DFT-r2SCAN run on interstitial H close to the interface of HfO2 on the In-terminated (001) surface of InAs, 1.3 Å into the InAs from interface 1, the upper cation-terminated (001) face of InAs against HfO2, bonded to 1 O at charge +1, bonded to 1 O at charge -1 (remark: one site in one model; shallow levels aren't counted; its depth differs with its charge) finished: equilibrium defect charge state across the full band gap of InAs = 1 e